K2GeO2S in C2/m was studied in DFT (r2SCAN), where its magnetic moment equals 0.00 μB/atom.
Within DFT (PBE), NiLiSi2 in Cmcm is found to have a calculated bandgap energy of 0.00 eV.
Tl2AgBSe4 in P-1 was studied in r²SCAN+rVV10, where its heat of formation equals -0.25 eV/atom.
Within r²SCAN+U, CsWF4 in P4/mmm is found to have a crystallographic density Dx of 5.57 g/cm³ and a formation energy with respect to competing phases of 97 meV per atom.
Within DFT (r2SCAN), Ir2LaSi2 in I4/mmm is found to have a crystallographic density Dx of 10.90 g/cm³, a formation energy with respect to competing phases of -89 meV per atom, a cohesive energy of 6.63 eV/atom and a DOS at the Fermi level of 0.31 per eV per atom.
AgRe2O6 in P4/mmm was studied in DFT (r2SCAN), where its heat of formation equals -1.46 eV/atom.
Within DFT (PBE), Ti2Sc3GeSi2 in Cmcm is found to have a crystallographic density Dx of 4.16 g/cm³, a formation energy with respect to competing phases of 28 meV per atom, a cohesive energy of 5.24 eV/atom and a DOS at the Fermi level of 0.95 per eV per atom.
Within DFT (r2SCAN), FeNiP4 in P21 is found to have a crystallographic density Dx of 5.00 g/cm³, a formation energy with respect to competing phases of 23 meV per atom and a cohesive energy of 4.22 eV/atom.